r2SCAN+rVV10 run on Pb₄AgO₄Cl in P4/n finished: Ag root mean square displacement (1D RMSD) at 298 K = 0.138 Å, Pb root mean square displacement (1D RMSD) at 298 K = 0.119 Å, O root mean square displacement (1D RMSD) at 298 K = 0.138 Å, Cl root mean square displacement (1D RMSD) at 298 K = 0.141 Å
r²SCAN run on Ga₂CoSe₄ in I4̄ finished: Co root mean square displacement (1D RMSD) at 298 K = 0.101 Å, Ga root mean square displacement (1D RMSD) at 298 K = 0.101 Å, Se root mean square displacement (1D RMSD) at 298 K = 0.099 Å
r²SCAN run on Fe₂Sr₂OS₂F₂ in I4/mmm finished: Sr root mean square displacement (1D RMSD) at 298 K = 0.090 Å, Fe root mean square displacement (1D RMSD) at 298 K = 0.100 Å, O root mean square displacement (1D RMSD) at 298 K = 0.111 Å, S root mean square displacement (1D RMSD) at 298 K = 0.091 Å, F root mean square displacement (1D RMSD) at 298 K = 0.098 Å
r2SCAN+rVV10 run on Rb2Mn3Se4 in Ibam finished: Rb root mean square displacement (1D RMSD) at 298 K = 0.148 Å, Mn root mean square displacement (1D RMSD) at 298 K = 0.118 Å, Se root mean square displacement (1D RMSD) at 298 K = 0.120 Å
r²SCAN run on Li2CdSiO4 in Pmn21 finished: Li root mean square displacement (1D RMSD) at 298 K = 0.104 Å, Cd root mean square displacement (1D RMSD) at 298 K = 0.095 Å, Si root mean square displacement (1D RMSD) at 298 K = 0.072 Å, O root mean square displacement (1D RMSD) at 298 K = 0.088 Å
r2SCAN+rVV10 run on Mg(H₂PO₄)₂·2H₂O in P2₁/c finished: Mg root mean square displacement (1D RMSD) at 298 K = 0.090 Å, H root mean square displacement (1D RMSD) at 298 K = 0.160 Å, P root mean square displacement (1D RMSD) at 298 K = 0.089 Å, O root mean square displacement (1D RMSD) at 298 K = 0.120 Å
r²SCAN run on OsNaO₃ in Pnma finished: Na root mean square displacement (1D RMSD) at 298 K = 0.100 Å, Os root mean square displacement (1D RMSD) at 298 K = 0.047 Å, O root mean square displacement (1D RMSD) at 298 K = 0.077 Å
r²SCAN run on Ag₂Sc in I4/mmm finished: Sc root mean square displacement (1D RMSD) at 298 K = 0.086 Å, Ag root mean square displacement (1D RMSD) at 298 K = 0.098 Å
r²SCAN run on NiLaSi₂ in Cmcm finished: La root mean square displacement (1D RMSD) at 298 K = 0.067 Å, Ni root mean square displacement (1D RMSD) at 298 K = 0.075 Å, Si root mean square displacement (1D RMSD) at 298 K = 0.079 Å
r2SCAN+U+rVV10 run on Cr₂MnO₈ in P3̄ finished: Mn root mean square displacement (1D RMSD) at 298 K = 0.079 Å, Cr root mean square displacement (1D RMSD) at 298 K = 0.080 Å, O root mean square displacement (1D RMSD) at 298 K = 0.110 Å
r2SCAN+rVV10 run on tantalum trisulfide in P2₁/m finished: Ta root mean square displacement (1D RMSD) at 298 K = 0.069 Å, S root mean square displacement (1D RMSD) at 298 K = 0.083 Å
r²SCAN run on AlAsTe in Pca2₁ finished: Al root mean square displacement (1D RMSD) at 298 K = 0.098 Å, As root mean square displacement (1D RMSD) at 298 K = 0.082 Å, Te root mean square displacement (1D RMSD) at 298 K = 0.081 Å